First-principles data

1. tetragonal Al2LaSiZn in I4mm, Hf-for-La substitution (Hf_La), sublattice concentration 1/9: r2SCAN electronic density of states near the Fermi level (within about 0.4 eV) 0.442 states/eV per atom
2. Mg4Ag5Zn in P4/mmm, (110) surface, 9.2 Å film: vdW-DF-cx work function 3.81 eV
3. tetragonal NbW3 in P42/mmc, Ti-for-Nb substitution (Ti_Nb), sublattice concentration 1/8: r2SCAN lattice parameter a 5.114 Å, length of lattice vector c 5.054 Å, average of the 14 shortest interatomic distances from the doping site 2.953 Å, volume change per atom -0.337 %
4. tetragonal dizirconium silicide in I4/mcm, Na-for-Si substitution (Na_Si), 25% Na substitution: WC electronic density of states near the Fermi level (within about 0.4 eV) 0.789 states/eV per atom
5. trigonal Al2InPSb2(11-20) in P3m1, 8.5 Å slab: r2SCAN+SOC computed E_g (direct) 1.330 eV
6. hexagonal GaO3V(10-10) in P63/mmc, 5.5 Å slab: HSE06 (remark: doubtful) computed E_gap 2.66 eV
7. orthorhombic Sc2Si3 in Fdd2, Lu-for-Sc substitution (Lu_Sc), sublattice concentration 1/12: rev-vdW-DF2 electronic density of states near the Fermi level (within about 0.4 eV) 0.391 states/eV per atom
8. TiNiSi-type AlPdY: HSE06 electronic density of states near the Fermi level (within about 0.4 eV) 0.387 states/eV per atom